Simulation summary

| Formula | Symmetry | Case | Method | Remark | Isotropic ²⁷Al HFCC [MHz] | Axial part b of the aluminum-27 hyperfine interaction (A∥ = A<sub>iso</sub> + 2b) [MHz] |
|---|---|---|---|---|---|---|
| wurtzite aluminum nitride | P6<sub>3</sub>mc | Ga atom occupying an Al lattice site adjacent to a Hf atom occupying an Al lattice site, charge 0, spin 1/2, about C1 symmetry, nucleus: Al with 4 N at 1.90 to 1.92 Å, 2.98 Å from the atom with the most spin | HSE | the isotropic part lacks core polarization | 7.69 | 7.99 |
| theta-alumina | - | Hf atom occupying an Al lattice site adjacent to an O vacancy, charge 0, spin 1/2, on the Al site with 6 O at a mean 1.93 Å and the O site with 3 Al at a mean 1.79 Å, about Cs symmetry, nucleus: Al with 3 O at 1.78 to 1.83 Å, 2.86 Å from the atom with the most spin, mean of 2 alike | DD-PBE0 on HSE06 geometries | the isotropic part lacks core polarization | 200 | 15.2 |